Computed values

When the bound H–vacancy pair, with the vacancy on the Ni site, in NiSi (space group Pnma, No. 62) (H with 1 Ni and 1 Si neighbors) is calculated with PBEsol on rescaled r2SCAN geometries (remark: not checked against measurements), the interstitial H–vacancy binding energy without zero-point correction (positive = attractive) is 0.30 eV and the E$_{b}$(H–vacancy) for interstitial H (positive = bound, incl. r²SCAN ZPE) is 0.28 eV.
We ran HSE06 on an O vacancy with added H and F near the interface of amorphous HfO$_{2}$ on amorphous InGa$_{3}$Zn$_{2}$O$_{8}$ (0.2 Å deep in a-HfO$_{2}$, measured from interface 1) (remark: one site in one model; shallow levels aren't counted) and found that its q for E$_{VBM}$ ≤ E$_{F}$ ≤ E$_{CBM}$ in a-InGa$_{3}$Zn$_{2}$O$_{8}$ is 2 e.
We ran DLPNO-CCSD(T)/CBS//B3LYP-D4 plus ωB97M-V/SMD solvation on the aqueous cleavage of the Si-Cl bond of Si(OSiH3)(OH)2-Cl (a cluster model of SiO2 with leftover Cl) by water (helped by HF) (explicit solvation by 3 further H2O, 1 mol dm⁻³ etchant, by an associative mechanism) (remark: this method missed its lab check) and found that its reactant-complex free energy at 25 °C, referenced to the free reactants is 23.1 kJ/mol, its Gibbs free energy difference ΔG at 25 °C of transition state 1 (Si-O formation accompanied by H transfer) with respect to the sum of the isolated reactants is 54.8 kJ/mol, its relative Gibbs energy of the intermediate adduct (25 °C, separated reactants taken as zero) is 38.5 kJ/mol, its ΔG(TS2, Si–Cl cleavage + H transfer) vs. separated reactants at 25 °C is 41.7 kJ/mol and its ΔG$_{PC}$ relative to isolated reactants (T = 25 °C) is -2.8 kJ/mol.
When a Zn atom (bonded to 4 O; 3.88 Å from the defect) at an O vacancy (charge +2; the missing O was bonded to 2 In and 1 Ga; nearest metals Ga at 1.9 Å, In at 2.4 Å, In at 2.6 Å, Ga at 3.5 Å and Ga at 3.5 Å) in amorphous InGaZnO$_{4}$ generated with a cooling rate of 270 K/ps is calculated with r2SCAN (remark: not checked against measurements; a learned potential made the glass; without the cell's charged background, about 0.2 eV higher per unit of positive charge; with the core hole its sign may differ), the Zn 1s binding energy shift without final-state effects, relative to the Zn average in the defect-free film is 0.09 eV and the Zn 1s BE shift (initial state only, same atom, defective minus pristine) is 0.37 eV.
We ran PBE0-D3(BJ)//ωB97X-D3(BJ) on the gas-phase dissociative electron attachment e⁻ + 1-C4F8 → CF2CFCF2⁻ + CF3 (parent molecule: octafluoro-1-butene) (remark: not checked against measurements) and found that its E$_{th}$ (thermochemical, 0 K) is 2.21 eV.
We ran ωB97M-V//ωB97X-D3(BJ) on gaseous OsI2⁺ (sextet, cation of: osmium diiodide) and found that its E$_{elec}$(S = 3/2) − E$_{elec}$(S = 5/2) is 0.16 eV.
We ran HSE06 on r2SCAN geometries on an H atom (neighbours Ga at 1.65 Å (which has 4 O), In at 2.30 Å (6 O); nearest O at 2.25 and 2.37 Å) at interstitial H (charge -1; as H on metal; nearest metals Ga at 1.7 Å, Ga at 2.2 Å, In at 2.3 Å, In at 2.9 Å and Ga at 3.1 Å) in amorphous In-Ga oxide (In:Ga = 1:1) (remark: such values missed their lab check, which had only other elements; a learned potential made the glass; usually not the lowest form at this charge; includes a lasting rearrangement of the glass) and found that its ²H NMR quadrupolar coupling parameter C_Q is 0.058 MHz and its quadrupolar asymmetry parameter η$_{Q}$ is 0.29.
When the Frank partial bounding an intrinsic stacking fault in SiC (space group F$\bar{4}$3m, No. 216) (b = 1/3⟨111⟩, line direction ⟨110⟩, stacking fault on (111), lowest-energy core structure found, dislocation dipole array with core separation 13 Å) is calculated with r2SCAN (remark: not checked against measurements), the pre-logarithmic factor of the dislocation elastic energy is 0.790 eV/Å and the mean dislocation formation volume per unit length for the C and Si cores is 2.7 Å³/Å.
When the gas-phase reaction MoCl4 + H2 → MoHCl3 + HCl is calculated with transition-state theory on CCSD(T)//PBE0-D3(BJ) (remark: not checked against measurements; oxidative addition wasn't searched), the lg(k′/s⁻¹) at 200 °C and 100 Pa coreactant partial pressure, pseudo-first-order is -9.7, the lg(k′/s⁻¹) at 300 °C and 100 Pa coreactant partial pressure, pseudo-first-order is -7.1 and the lg(k′/s⁻¹) at 400 °C and 100 Pa coreactant partial pressure, pseudo-first-order is -5.3.
When the reaction Si-OH + H2 → Si-H + H2O of one molecule with one Si-OH bond in amorphous SiO2 with one OH group to six Si (modelled as Si36O75H6) (at one 1.62 Å bond picked for a low transition state, with the attacked Si bonded to 4 O, and the leaving O to 1 H and 1 Si at an angle of 114° to the bond) is calculated with r2SCAN+rVV10 (remark: barely checked against measurements; the glass is a bond-switching model; probably about 0.2 eV too low, to judge by coupled cluster on molecules; the highest of 2 saddles), the transition-state energy relative to the gas-phase molecule and pristine glass is 2.20 eV and the activation energy E$_{a}$ from the lowest-energy pre-reaction state at the bond is 2.33 eV.
We ran ωB97M-V//ωB97X-D3(BJ) on the gas-phase dissociation VCp → V + Cp (remark: not checked against measurements; a ground state's spin is unsure) and found that its bond dissociation energy at 0 K is 3.41 eV.
We ran r2SCAN on MoSi$_{2}$ (C11b) (211) twin boundary with P on Mo sites (solute at the most compressed Mo site of the GB, 1 atom per 0.85 nm²) (remark: not checked against measurements; the solute relaxes over 1 Å off that site) and found that its segregation energy relative to a substitutional site in bulk MoSi$_{2}$ (negative = favorable segregation) is -1.67 eV.
When zinc blende Ga$_{0.75}$Sc$_{0.25}$N doped with 16.7% Lu on the cation sites (no applied stress, one SQS realization with cell contents Ga$_{28}$Sc$_{12}$Lu$_{8}$N$_{48}$) is calculated with HSE06 on r2SCAN+rVV10 geometries (remark: not checked against measurements), the relative energy (wurtzite phase = 0) is 80.6 meV per formula unit.
When a C atom (in C8H25N4Ti, which has no bond to the surface; bonded to 3 H and N; one of 8 alike) of reacted Ti(NMe2)4 (turned into C8H25N4Ti (with H from the slab, with no bond to the surface)) on 1 ML H(fcc)/Ru(0001) (surface coverage 0.99 nm⁻²) is calculated with RPBE ΔSCF on r2SCAN+rVV10 geometries (remark: its lab check passed, but had no case like this; other products may be lower; the hole is probably overscreened in this small cell; a charge-transfer final state, so the main line may lie higher), the E$_{B}$(C 1s) (E$_{F}$ = 0, calibrated to one experimental line) is 286.78 eV.
When Ru interstitial in a-Hf$_{2}$Si$_{2}$O$_{5}$N$_{2}$ (charge +1 e, most stable site in each amorphous cell, cell-averaged) is calculated with r2SCAN (remark: a learned potential made the glass), the q$_{Bader}$(Ru) is 0.64 e and the total magnetic moment is 1 Bohr magnetons.
When gaseous SiHMeCl (name: chlorohydrido(methyl)silicon) is calculated with CCSD(T)//ωB97X-D3(BJ) (remark: not checked against measurements), the ionization energy without geometry relaxation is 8.30 eV, the adiabatic ionization energy is 7.24 eV, the vertical electron affinity is 0.91 eV and the anion vertical electron detachment energy (VEDE) is 2.33 eV.